According to DFT-r2SCAN, Ni₄MgSr₃Na₈F₂₄ (P1) has a volume of 12.5 Å^3/atom.